Computed values

At the HSE06 level, an interfacial In dangling bond backed by two P and one O, with Cl added, in Al2O3 on In-terminated InP(001) (depth 0.3 Å in InP from interface 2, between its lower cation-terminated (001) face and Al2O3) (remark: one site in one model; shallow levels aren't counted; a lower structure may be missing; the passivant also bonds to other atoms) shows an equilibrium defect charge state across the full band gap of InP of 0.00 e.